crystal  symmetry  case  functional  surface energy [J/m²]
BiSi2NbO8  I-4m2  (100) surface, 10.2 Å film  DFT-PBEsol  0.5